First-principles data

DFT-PBEsol predicts that ScPb$_2$SbO$_6$ [P4/mmm, no. 123] has a lattice constant a of 5.720 Å, a lattice constant c of 4.069 Å, a density of 8.446 g/cm³, a mean distance to the nearest neighbour of 2.159 Å, a shortest distance from Sc to its first shell of neighbours of 2.034 Å and a longest distance from Sc to its first shell of neighbours of 2.091 Å.